formula & symmetry & method & lattice constant a [Å] & unit-cell parameter c [Å] & D_calc [g/cm³] & mean distance to the closest neighbouring atom [Å] & shortest Pd nearest-neighbour distance [Å] & maximum first-shell Pd–neighbour separation r_max [Å] \\
\hline
tetragonal Ni5Pd3 & I4/mmm, no. 139 & DFT (PBE) & 5.298 & 7.251 & 9.997 & 2.607 & 2.607 & 2.649 \\